First-principles data

When diamond (C) containing 10^19 B atoms/cm³, synthesized in 10^−1 bar of hydrogen at 1100 °C and subsequently heat-treated at 600 °C is calculated with VASP (PBEsol) (remark: hydrogen from H2 or its compound with the anion, whichever gives it the lower chemical potential), the log10 of the hole concentration in cm⁻³ is 17.73 and the μ − μ_sat is -0.200 eV.

We ran VASP (PBEsol with hybrid band edges) on WS2 grown at 900 °C (anion share 0.88) with Nb at a doping level of 10^20.7 cm⁻³ and found that its log10 of the hole concentration in cm⁻³ is 20.70 and its μ − μ_sat is 0.206 eV.

We ran HSE (33% exact exchange) defect energies in mass action on magnesium-doped GaP with a dopant concentration of 10^15.6 cm⁻³, annealed at 475 °C after growth at 800 °C, an anion share of 0.5 and a hydrogen partial pressure of 10^−1 bar and found that its log10 of the hole concentration in cm⁻³ is 15.60.

We ran VASP (PBEsol with hybrid band edges) on 4H-SiC:Al ([Al] = 10^18.5 cm⁻³, growth temperature 1525 °C, anion share 0.8) and found that its log10 of the hole concentration in cm⁻³ is 16.24, its acceptor level above the valence band maximum is 0.354 eV, its log10(compensating charge concentration [cm^-3]) is 14.55 and its μ − μ_sat is -0.489 eV.

We ran our DFT code (r2SCAN) on GaAs–AlAs alloy (25% AlAs) doped with Be to 10^18.55 cm⁻³ and grown at 400 °C at anion share 0.5 and found that its log10 of the hole concentration in cm⁻³ is 18.54 and its μ − μ_sat is -0.275 eV.

When Ge:Ga (N_Ga = 10^20.16 cm⁻³, T_growth = 900 °C) is calculated with VASP (PBEsol with hybrid band edges), the log10 of the hole concentration in cm⁻³ is 20.16, the acceptor level above the valence band maximum is 0.00817 eV and the μ − μ_sat is -0.370 eV.

We ran VASP (PBEsol with hybrid band edges) on WSe2 grown at 480 °C (anion share 0.7) with Nb at a doping level of 10^18.3 cm⁻³ and found that its log10 of the hole concentration in cm⁻³ is 17.62, its acceptor level above the valence band maximum is 0.139 eV and its μ − μ_sat is -0.578 eV.

We ran VASP (PBEsol with hybrid band edges) on MoS2 grown at 700 °C (anion share 0.1) with Nb at a doping level of 10^19 cm⁻³ and found that its log10 of the hole concentration in cm⁻³ is 17.83, its acceptor level above the valence band maximum is 0.177 eV and its μ − μ_sat is -0.179 eV.

When 10^19.75 cm⁻³ Al-doped Ge after growth at 900 °C in 10^−1.5 bar of hydrogen followed by an anneal at 725 °C is calculated with our DFT code (r2SCAN), the log10 of the hole concentration in cm⁻³ is 19.75, the common logarithm of the solubility per cubic centimeter is 20.84 and the μ − μ_sat is -0.701 eV.

We ran our DFT code (r2SCAN) on CuGaO2:Mg (N_Mg = 10^20.65 cm⁻³, T_growth = 1100 °C, anion share = 0.65, Cu share = 1) and found that its log10 of the hole concentration in cm⁻³ is 20.27, its log10(compensating charge concentration [cm^-3]) is 15.72 and its μ − μ_sat is -0.600 eV.

We ran VASP (PBEsol) on Si co-doped with Ga (10^19.4 cm⁻³) and C (10^19 cm⁻³) and grown at 1000 °C and found that its log10 of the hole concentration in cm⁻³ is 19.40.

We ran HSE06 defect energies in mass action on GaSe, doped with 10^18 cm⁻³ Cd, grown at 900 °C with anion share 0.75 and found that its log10 of the hole concentration in cm⁻³ is 16.24.

We ran our DFT code (r2SCAN) on MoS2–WS2 alloy (50% WS2) doped with Nb to 10^20.63 cm⁻³, grown at 900 °C, anion share 0.75 and a hydrogen partial pressure of 10^−3.5 bar, with a post-growth anneal at 425 °C (remark: hydrogen from H2 or its compound with the anion, whichever gives it the lower chemical potential) and found that its log10 of the hole concentration in cm⁻³ is 20.63, its acceptor level above the valence band maximum is 0.104 eV, its common logarithm of the solubility per cubic centimeter is 20.72 and its μ − μ_sat is -0.0594 eV.

We ran our DFT code (r2SCAN) on GaSb grown at 700 °C (anion share 0.85) with Be at a doping level of 10^20.5 cm⁻³ and found that its log10 of the hole concentration in cm⁻³ is 20.50 and its common logarithm of the solubility per cubic centimeter is 20.61.

We ran VASP (PBEsol with hybrid band edges) on sodium-doped SnS with a dopant concentration of 10^19.82 cm⁻³, annealed at 275 °C after growth at 500 °C, an anion share of 1 and a hydrogen partial pressure of 10^−2.5 bar (remark: hydrogen from H2 or its compound with the anion, whichever gives it the lower chemical potential) and found that its log10 of the hole concentration in cm⁻³ is 19.83, its log10(compensating charge concentration [cm^-3]) is 14.22, its common logarithm of the solubility per cubic centimeter is 20.23 and its μ − μ_sat is -0.157 eV.

When SnSe grown at 500 °C (anion share 1) with Li at a doping level of 10^19.9 cm⁻³ is calculated with VASP (PBEsol), the log10 of the hole concentration in cm⁻³ is 20.19 and the log10(compensating charge concentration [cm^-3]) is 14.55.

We ran our DFT code (r2SCAN) on InSe grown at 650 °C (anion share 0.6) with Cd at a doping level of 10^17.3 cm⁻³ and found that its log10 of the hole concentration in cm⁻³ is 17.17, its log10(compensating charge concentration [cm^-3]) is 16.15, its common logarithm of the solubility per cubic centimeter is 18.27 and its μ − μ_sat is -0.230 eV.

When Si with 10% Ge, doped with 10^20.2 cm⁻³ Be, grown at 850 °C is calculated with HSE (25% exact exchange in Si, 33% in Ge) defect energies with mass action, the log10 of the hole concentration in cm⁻³ is 17.88, the log10(compensating charge concentration [cm^-3]) is 14.47 and the μ − μ_sat is 0.678 eV.

We ran our DFT code (r2SCAN) on 4H-SiC:Ga ([Ga] = 10^18.5 cm⁻³, growth temperature 1525 °C, anion share 0.8) and found that its log10 of the hole concentration in cm⁻³ is 17.65.

We ran our DFT code (r2SCAN) on SnO grown at 300 °C (anion share 1) with Na at a doping level of 10^18.8 cm⁻³ and found that its log10 of the hole concentration in cm⁻³ is 19.38, its acceptor level above the valence band maximum is 0.0606 eV and its μ − μ_sat is -0.0472 eV.

When SnO grown at 650 °C (anion share 1) with Tl at a doping level of 10^16 cm⁻³ is calculated with VASP (PBEsol with hybrid band edges), the log10 of the hole concentration in cm⁻³ is 16.34.

We ran VASP (PBEsol) on WSe2 with 40% WS2, doped with 10^19.5 cm⁻³ Nb, grown at 700 °C with anion share 0.8 and found that its log10 of the hole concentration in cm⁻³ is 19.17 and its μ − μ_sat is -0.631 eV.

We ran VASP (PBEsol with hybrid band edges) on ZnTe doped to 10^19.42 atoms/cm³ with arsenic and to 10^20.7 atoms/cm³ with sulfur (grown at 1000 °C, anion share 0.3) and found that its log10 of the hole concentration in cm⁻³ is 19.40, its acceptor level above the valence band maximum is 0.0495 eV, its log10(compensating charge concentration [cm^-3]) is 18.04 and its μ − μ_sat is -0.0169 eV.

When a GaAs-based mixed crystal with 23% AlAs and dopant densities of 10^18.65 cadmium and 10^16.5 selenium atoms per cm³, grown with anion share 0.42 at 400 °C is calculated with VASP (PBEsol with hybrid band edges), the log10 of the hole concentration in cm⁻³ is 18.08 and the μ − μ_sat is 0.567 eV.

We ran HSE (33% exact exchange) defect energies in mass action on beryllium-doped GaAs with a dopant concentration of 10^19.88 cm⁻³, annealed at 550 °C after growth at 1000 °C, an anion share of 0.6 and a hydrogen partial pressure of 10^−1 bar and found that its log10 of the hole concentration in cm⁻³ is 19.88, its log10(compensating charge concentration [cm^-3]) is 16.91, its common logarithm of the solubility per cubic centimeter is 20.26 and its μ − μ_sat is -0.208 eV.

When WS2–MoS2 alloy (10% MoS2) doped with Nb to 10^20.55 cm⁻³, grown at 1100 °C, anion share 0.85 and a hydrogen partial pressure of 10^−2 bar, with a post-growth anneal at 500 °C is calculated with our DFT code (r2SCAN) (remark: hydrogen from H2 or its compound with the anion, whichever gives it the lower chemical potential), the log10 of the hole concentration in cm⁻³ is 20.55, the acceptor level above the valence band maximum is 0.109 eV and the μ − μ_sat is -0.249 eV.

We ran our DFT code (r2SCAN) on BAs grown at 900 °C (anion share 1) with Be at a doping level of 10^19.34 cm⁻³ and found that its log10 of the hole concentration in cm⁻³ is 19.34, its acceptor level above the valence band maximum is 0.0464 eV, its common logarithm of the solubility per cubic centimeter is 19.52 and its μ − μ_sat is -0.0882 eV.

When GaSb–GaAs alloy (43% GaAs) doped with Be to 10^19.89 cm⁻³ and grown at 700 °C at anion share 0.55 is calculated with our DFT code (r2SCAN), the log10 of the hole concentration in cm⁻³ is 19.89, the log10(compensating charge concentration [cm^-3]) is 13.34, the common logarithm of the solubility per cubic centimeter is 20.50 and the μ − μ_sat is -0.335 eV.

We ran VASP (PBEsol) on GaSe with 30% InSe, doped with 10^16.5 cm⁻³ Cd, grown at 460 °C with anion share 1 and found that its log10 of the hole concentration in cm⁻³ is 16.48, its acceptor level above the valence band maximum is 0.0520 eV, its log10(compensating charge concentration [cm^-3]) is 14.49 and its μ − μ_sat is 0.0114 eV.

We ran VASP (PBEsol) on BP grown at 1100 °C (anion share 1) with Be at a doping level of 10^20.37 cm⁻³ and found that its log10 of the hole concentration in cm⁻³ is 20.37, its acceptor level above the valence band maximum is 0.0710 eV and its μ − μ_sat is 0.777 eV.

We ran VASP (PBEsol) on GaAs, doped with 10^16.5 cm⁻³ Mg, grown at 800 °C with anion share 0.05 and found that its log10 of the hole concentration in cm⁻³ is 17.18, its log10(compensating charge concentration [cm^-3]) is 12.37, its common logarithm of the solubility per cubic centimeter is 19.35 and its μ − μ_sat is -0.747 eV.

We ran HSE (33% exact exchange) defect energies in mass action on AlSb–AlAs alloy (45% AlAs) doped with Be to 10^17.4 cm⁻³ and grown at 900 °C at anion share 0.25 and found that its log10 of the hole concentration in cm⁻³ is 17.34, its common logarithm of the solubility per cubic centimeter is 18.61 and its μ − μ_sat is -0.533 eV.